First-principles data

The O atom (of those within 4 Å) whose 1s level changes most at an O vacancy (charge 0) in non-crystalline In–Ga–Zn oxide with [In]:[Ga]:[Zn] = 2:1:1 was studied in r²SCAN with a full core hole (remark: such values missed their lab check; a learned potential made the glass; some sites may ionize in a larger cell; some sites include a lasting rearrangement of the glass), where its 1σ scatter of the O K-edge XAS center-of-gravity shift over 33 sites equals 0.20 eV, its average shift in the center of gravity of the O K-edge absorption relative to the same atom without the defect (4 sites with 2 In and 1 Ga nearest neighbors) equals 0.11 eV, its average defect-induced shift in the spectral centroid of the O K edge, same atom with and without the defect, for the 6 absorbing sites bonded to 2 In, 1 Ga and 1 Zn equals -0.10 eV, its average defect-induced shift in the spectral centroid of the O K edge, same atom with and without the defect, for the 3 absorbing sites bonded to 3 In equals 0.01 eV and its average shift in the center of gravity of the O K-edge absorption relative to the same atom without the defect (3 sites with 3 In and 1 Zn nearest neighbors) equals -0.22 eV.